First-principles data

## m-HfO2, W_i center, charge -1, spin 1/2, about C1 symmetry, nucleus: O with 3 Hf at 2.13 to 2.21 Å and 1 W at 2.14 Å, 2.14 Å from the atom with the most spin
PBEsol on HSE06 geometries results
remark: the sign means little, as η is near 1
quadrupole coupling eQVzz/h of ¹⁷O: -2.60 MHz

## α-quartz SiO2, O_i–Zr_Si complex, charge +2, spin 1, about C1 symmetry, nucleus: O with 1 Si at 1.62 Å and 1 Zr at 1.94 Å, 2.62 Å from the atom with the most spin
r2SCAN on HSE06 geometries results
quadrupole coupling eQVzz/h of ¹⁷O: -2.63 MHz
net spin on the atom (in its Voronoi cell): 0.036 electrons